## Li<sub>2</sub>AgP<sub>2</sub>O<sub>7</sub> (space group C2/c, monoclinic)
r2SCAN results
principal component of the electric field gradient at the phosphorus site: 5.83 ×10²¹ V/m²
asymmetry parameter of the electric field gradient at P: 0.49

## Ti<sub>3</sub>PdZn<sub>4</sub> (space group Pmmn, orthorhombic)
r2SCAN results
principal component of the electric field gradient at the palladium site: 4.76 ×10²¹ V/m²
asymmetry parameter of the electric field gradient at Pd: 0.20
absolute value of eQV_zz/h at the palladium nucleus: 76.0 MHz
frequency of the uppermost Pd NQR line: 22.6 MHz

## WCoNi<sub>2</sub> (space group Cmcm, orthorhombic)
r2SCAN results
principal component of the electric field gradient at the tungsten site: -8.02 ×10²¹ V/m²
asymmetry parameter of the electric field gradient at W: 0.22
principal component of the electric field gradient at the cobalt site: 2.32 ×10²¹ V/m²
asymmetry parameter of the electric field gradient at Co: 0.72
absolute value of eQV_zz/h at the cobalt nucleus: 23.6 MHz
frequency of the uppermost Co NQR line: 4.77 MHz

## LaNiRhSnAs (space group P4/nmm, tetragonal)
r2SCAN results
principal component of the electric field gradient at the lanthanum site: 6.42 ×10²¹ V/m²
asymmetry parameter of the electric field gradient at La: 0.00
absolute value of eQV_zz/h at the lanthanum nucleus: 32.0 MHz
frequency of the uppermost La NQR line: 6.85 MHz
principal component of the electric field gradient at the nickel site: 1.12 ×10²¹ V/m²
asymmetry parameter of the electric field gradient at Ni: 0.00

## ScRu<sub>2</sub>B<sub>3</sub> (space group Cmcm, orthorhombic)
r2SCAN results
principal component of the electric field gradient at the scandium site: 1.73 ×10²¹ V/m²
asymmetry parameter of the electric field gradient at Sc: 0.05
absolute value of eQV_zz/h at the scandium nucleus: 9.22 MHz
frequency of the uppermost Sc NQR line: 1.98 MHz

## V<sub>2</sub>Te<sub>2</sub>O<sub>7</sub>F<sub>2</sub> (space group P-1, triclinic)
r2SCAN+U+rVV10 results
principal component of the electric field gradient at the vanadium site: 3.92 ×10²¹ V/m²
asymmetry parameter of the electric field gradient at V: 0.37
absolute value of eQV_zz/h at the vanadium nucleus: 4.92 MHz
frequency of the uppermost V NQR line: 1.04 MHz
principal component of the electric field gradient at the tellurium site: -48.5 ×10²¹ V/m²
asymmetry parameter of the electric field gradient at Te: 0.33

## NiVSbO6 (space group P-31c)
r2SCAN+U results
principal component of the electric field gradient at the oxygen site: -6.23 ×10²¹ V/m²
asymmetry parameter of the electric field gradient at O: 0.76
absolute value of eQV_zz/h at the oxygen nucleus: 3.85 MHz
frequency of the uppermost O NQR line: 1.06 MHz

## ordered In<sub>0.5</sub>Ga<sub>3.5</sub>Sn (space group Cmmm, orthorhombic)
r2SCAN results
principal component of the electric field gradient at the indium site: 6.86 ×10²¹ V/m²
asymmetry parameter of the electric field gradient at In: 0.20
absolute value of eQV_zz/h at the indium nucleus: 128 MHz
frequency of the uppermost In NQR line: 21.3 MHz
principal component of the electric field gradient at the tin site: 2.57 ×10²¹ V/m²
asymmetry parameter of the electric field gradient at Sn: 0.63

## Hf<sub>2</sub>MnZn (space group P4/mmm, tetragonal)
r2SCAN results
principal component of the electric field gradient at the hafnium site: 4.12 ×10²¹ V/m²
asymmetry parameter of the electric field gradient at Hf: 0.00
absolute value of eQV_zz/h at the hafnium nucleus: 336 MHz
frequency of the uppermost Hf NQR line: 72.0 MHz
principal component of the electric field gradient at the manganese site: 2.37 ×10²¹ V/m²
asymmetry parameter of the electric field gradient at Mn: 0.00

## Sr<sub>3</sub>NiIn<sub>3</sub> (space group C2/m, monoclinic)
r2SCAN results
principal component of the electric field gradient at the nickel site: 0.98 ×10²¹ V/m²
asymmetry parameter of the electric field gradient at Ni: 0.55
absolute value of eQV_zz/h at the nickel nucleus: 3.84 MHz
frequency of the uppermost Ni NQR line: 2.02 MHz

## Mg2AuSn (space group P4/mmm)
r2SCAN results
principal component of the electric field gradient at the magnesium site: 0.48 ×10²¹ V/m²
asymmetry parameter of the electric field gradient at Mg: 0.00
absolute value of eQV_zz/h at the magnesium nucleus: 2.29 MHz
frequency of the uppermost Mg NQR line: 0.686 MHz
principal component of the electric field gradient at the tin site: -5.88 ×10²¹ V/m²
asymmetry parameter of the electric field gradient at Sn: 0.00

## IrInGe (space group Pnma, orthorhombic)
r2SCAN results
principal component of the electric field gradient at the indium site: 3.81 ×10²¹ V/m²
asymmetry parameter of the electric field gradient at In: 0.12
absolute value of eQV_zz/h at the indium nucleus: 71.2 MHz
frequency of the uppermost In NQR line: 11.9 MHz
principal component of the electric field gradient at the germanium site: -4.05 ×10²¹ V/m²
asymmetry parameter of the electric field gradient at Ge: 0.65

## Mg4RhPd2Au (space group R-3m)
r2SCAN results
principal component of the electric field gradient at the rhodium site: -0.92 ×10²¹ V/m²
asymmetry parameter of the electric field gradient at Rh: 0.00

## Nb<sub>6</sub>AlTe (space group Pm-3, cubic)
r2SCAN results
principal component of the electric field gradient at the niobium site: -9.23 ×10²¹ V/m²
asymmetry parameter of the electric field gradient at Nb: 0.53
absolute value of eQV_zz/h at the niobium nucleus: 71.4 MHz
frequency of the uppermost Nb NQR line: 11.6 MHz
principal component of the electric field gradient at the aluminum site: 0.00 ×10²¹ V/m²
principal component of the electric field gradient at the tellurium site: 0.00 ×10²¹ V/m²

## C<sub>12</sub>H<sub>24</sub>CaCl<sub>2</sub>N<sub>6</sub>O<sub>7</sub> (space group C2, monoclinic)
r2SCAN+rVV10 results
principal component of the electric field gradient at the calcium site: -1.61 ×10²¹ V/m²
asymmetry parameter of the electric field gradient at Ca: 0.18
absolute value of eQV_zz/h at the calcium nucleus: 1.59 MHz
frequency of the uppermost Ca NQR line: 0.339 MHz
principal component of the electric field gradient at the chlorine site: -2.37 ×10²¹ V/m²
asymmetry parameter of the electric field gradient at Cl: 0.90

## Ca2Pt7Si12 (space group P-3)
r2SCAN results
principal component of the electric field gradient at the calcium site: -1.59 ×10²¹ V/m²
asymmetry parameter of the electric field gradient at Ca: 0.00
absolute value of eQV_zz/h at the calcium nucleus: 1.57 MHz
frequency of the uppermost Ca NQR line: 0.336 MHz

## Y<sub>2</sub>Cu<sub>3</sub>AgGa<sub>4</sub> (space group P-4m2, tetragonal)
r2SCAN results
principal component of the electric field gradient at the yttrium site: 3.32 ×10²¹ V/m²
asymmetry parameter of the electric field gradient at Y: 0.03
principal component of the electric field gradient at the silver site: -2.05 ×10²¹ V/m²
asymmetry parameter of the electric field gradient at Ag: 0.00

## Zr3NiPt2Zn2Al (space group Amm2)
r2SCAN results
principal component of the electric field gradient at the nickel site: -2.17 ×10²¹ V/m²
asymmetry parameter of the electric field gradient at Ni: 0.90
absolute value of eQV_zz/h at the nickel nucleus: 8.50 MHz
frequency of the uppermost Ni NQR line: 4.78 MHz
principal component of the electric field gradient at the zinc site: 1.00 ×10²¹ V/m²
asymmetry parameter of the electric field gradient at Zn: 0.78

## nickel disulfide (space group P2<sub>1</sub>/c, monoclinic)
r2SCAN+rVV10 results
principal component of the electric field gradient at the nickel site: -14.0 ×10²¹ V/m²
asymmetry parameter of the electric field gradient at Ni: 0.12
absolute value of eQV_zz/h at the nickel nucleus: 54.9 MHz
frequency of the uppermost Ni NQR line: 27.5 MHz
principal component of the electric field gradient at the sulfur site: 18.5 ×10²¹ V/m²
asymmetry parameter of the electric field gradient at S: 0.49

## TaFeB<sub>2</sub> (space group Pnma, orthorhombic)
r2SCAN results
principal component of the electric field gradient at the tantalum site: 12.2 ×10²¹ V/m²
asymmetry parameter of the electric field gradient at Ta: 0.75
absolute value of eQV_zz/h at the tantalum nucleus: 932 MHz
frequency of the uppermost Ta NQR line: 188 MHz
principal component of the electric field gradient at the iron site: 2.97 ×10²¹ V/m²
asymmetry parameter of the electric field gradient at Fe: 0.67

## CdFeNpO6 (space group P42nm)
r2SCAN+U results
principal component of the electric field gradient at the cadmium site: 4.86 ×10²¹ V/m²
asymmetry parameter of the electric field gradient at Cd: 0.57
principal component of the electric field gradient at the iron site: 0.90 ×10²¹ V/m²
asymmetry parameter of the electric field gradient at Fe: 0.75

## Ca<sub>2</sub>Cu<sub>3</sub>Ge<sub>2</sub> (space group C2/m, monoclinic)
r2SCAN results
principal component of the electric field gradient at the calcium site: 1.56 ×10²¹ V/m²
asymmetry parameter of the electric field gradient at Ca: 0.19
absolute value of eQV_zz/h at the calcium nucleus: 1.54 MHz
frequency of the uppermost Ca NQR line: 0.329 MHz
principal component of the electric field gradient at the germanium site: 11.3 ×10²¹ V/m²
asymmetry parameter of the electric field gradient at Ge: 0.74

## Sr2Pd4GeSi3 (space group P-4m2)
r2SCAN results
principal component of the electric field gradient at the strontium site: 1.63 ×10²¹ V/m²
asymmetry parameter of the electric field gradient at Sr: 0.25
absolute value of eQV_zz/h at the strontium nucleus: 12.0 MHz
frequency of the uppermost Sr NQR line: 1.99 MHz
principal component of the electric field gradient at the germanium site: -10.9 ×10²¹ V/m²
asymmetry parameter of the electric field gradient at Ge: 0.00

## CoPt<sub>2</sub>O<sub>6</sub> (space group P-31m, trigonal)
r2SCAN+U results
principal component of the electric field gradient at the cobalt site: 8.33 ×10²¹ V/m²
asymmetry parameter of the electric field gradient at Co: 0.00
absolute value of eQV_zz/h at the cobalt nucleus: 84.6 MHz
frequency of the uppermost Co NQR line: 18.1 MHz
principal component of the electric field gradient at the oxygen site: -9.56 ×10²¹ V/m²
asymmetry parameter of the electric field gradient at O: 0.32

## Pd<sub>3</sub>Cu<sub>3</sub>Ag (space group P6<sub>3</sub>/m, hexagonal)
r2SCAN results
principal component of the electric field gradient at the palladium site: 0.68 ×10²¹ V/m²
asymmetry parameter of the electric field gradient at Pd: 0.37
absolute value of eQV_zz/h at the palladium nucleus: 10.8 MHz
frequency of the uppermost Pd NQR line: 3.17 MHz
principal component of the electric field gradient at the copper site: 1.40 ×10²¹ V/m²
asymmetry parameter of the electric field gradient at Cu: 0.90

## LaZn<sub>2</sub>Ga<sub>5</sub> (space group Immm, orthorhombic)
r2SCAN results
principal component of the electric field gradient at the lanthanum site: 6.57 ×10²¹ V/m²
asymmetry parameter of the electric field gradient at La: 0.29
absolute value of eQV_zz/h at the lanthanum nucleus: 32.7 MHz
frequency of the uppermost La NQR line: 6.96 MHz
principal component of the electric field gradient at the zinc site: 1.99 ×10²¹ V/m²
asymmetry parameter of the electric field gradient at Zn: 0.33

## YSc<sub>3</sub>Ag<sub>2</sub> (space group Pmc2<sub>1</sub>, orthorhombic)
r2SCAN results
principal component of the electric field gradient at the yttrium site: -2.17 ×10²¹ V/m²
asymmetry parameter of the electric field gradient at Y: 0.27

## ScIn<sub>2</sub>Al (space group P4/mmm, tetragonal)
r2SCAN results
principal component of the electric field gradient at the scandium site: 0.20 ×10²¹ V/m²
asymmetry parameter of the electric field gradient at Sc: 0.00
absolute value of eQV_zz/h at the scandium nucleus: 1.05 MHz
frequency of the uppermost Sc NQR line: 0.225 MHz
principal component of the electric field gradient at the indium site: 10.2 ×10²¹ V/m²
asymmetry parameter of the electric field gradient at In: 0.21

## Ba<sub>3</sub>GeI<sub>2</sub> (space group Fddd, orthorhombic)
r2SCAN+rVV10 results
principal component of the electric field gradient at the germanium site: 1.25 ×10²¹ V/m²
asymmetry parameter of the electric field gradient at Ge: 0.10
absolute value of eQV_zz/h at the germanium nucleus: 5.91 MHz
frequency of the uppermost Ge NQR line: 0.984 MHz

## Ta<sub>3</sub>Nb<sub>4</sub>Ru (space group P4/mmm, tetragonal)
r2SCAN results
principal component of the electric field gradient at the ruthenium site: -7.01 ×10²¹ V/m²
asymmetry parameter of the electric field gradient at Ru: 0.00
absolute value of eQV_zz/h at the ruthenium nucleus: 78.0 MHz
frequency of the uppermost Ru NQR line: 23.4 MHz

## C15H12ClNO5 (space group P-1)
r2SCAN+rVV10 results
principal component of the electric field gradient at the nitrogen site: -2.40 ×10²¹ V/m²
asymmetry parameter of the electric field gradient at N: 0.02
absolute value of eQV_zz/h at the nitrogen nucleus: 1.19 MHz
frequency of the uppermost N NQR line: 0.897 MHz
principal component of the electric field gradient at the chlorine site: 37.0 ×10²¹ V/m²
asymmetry parameter of the electric field gradient at Cl: 0.21

## Ti<sub>2</sub>PtCuGa<sub>2</sub> (space group P-6m2, hexagonal)
r2SCAN results
principal component of the electric field gradient at the titanium site: -5.46 ×10²¹ V/m²
asymmetry parameter of the electric field gradient at Ti: 0.00
absolute value of eQV_zz/h at the titanium nucleus: 32.6 MHz
frequency of the uppermost Ti NQR line: 6.99 MHz
principal component of the electric field gradient at the copper site: 2.88 ×10²¹ V/m²
asymmetry parameter of the electric field gradient at Cu: 0.00